Calculated properties

We ran r²SCAN+rVV10 with HSE06 band edges on Amm2 BaTiO3(010) on Pm-3m TlCl(100) and found that its VBM of BaTiO3 relative to TlCl is -2.01 eV and its CBM of BaTiO3 relative to TlCl is -0.76 eV.

When the interface of GaAs with ZnSe is measured, the valence band offset is 1.05 eV (in size, (110) face, non-polar interface, XPS core levels). When cubic GaAs (110) with a cubic ZnSe (110) overlayer is calculated with r²SCAN+rVV10, the VBM of ZnSe relative to GaAs is -0.85 eV.

We ran r²SCAN+rVV10 with HSE06 band edges on trigonal HfS2 (0001) with a trigonal CaZn2P2 (0001) overlayer and found that its VBM of CaZn2P2 relative to HfS2 is 1.51 eV and its CBM of CaZn2P2 relative to HfS2 is 1.16 eV.

We ran r²SCAN+rVV10 with HSE06 band edges on R-3m Th3N4(0001) on R-3m MgCN2(01-12) and found that its VBM of Th3N4 relative to MgCN2 is 1.37 eV and its CBM of Th3N4 relative to MgCN2 is -1.42 eV.

When P63/mmc MoTe2(0001) on Pnma SrV2O6(100) is calculated with r²SCAN+rVV10 with HSE06 band edges, the VBM of MoTe2 relative to SrV2O6 is 3.24 eV and the CBM of MoTe2 relative to SrV2O6 is 0.24 eV.

When orthorhombic LaYO3 (100) with a tetragonal Nd2O2Te (103) overlayer is calculated with r²SCAN+rVV10 with HSE06 band edges (remark: 4f levels left out), the VBM of Nd2O2Te relative to LaYO3 is 2.46 eV and the CBM of Nd2O2Te relative to LaYO3 is -1.72 eV.

We ran r²SCAN+rVV10 with HSE06 band edges on cubic PbSe (100) with a tetragonal PtS (101) overlayer and found that its VBM of PtS relative to PbSe is -0.60 eV.

We ran r²SCAN+rVV10 with HSE06 band edges on SnSe (100) (Pnma) with an orthorhombic Cu2ZnSiS4 (110) overlayer and found that its VBM of Cu2ZnSiS4 relative to SnSe is -0.32 eV and its CBM of Cu2ZnSiS4 relative to SnSe is 1.40 eV.